- GaSnTe2(110) surface (space group P4/mmm, no. 123), 9.1 Å thick layer: PBEsol E_surf 0.24 J/m^2
- TiNbSi4(110) surface (space group F222, no. 22), 8.4 Å thick layer: PET-OMAD-S (machine-learned potential) E_surf 2.53 J/m^2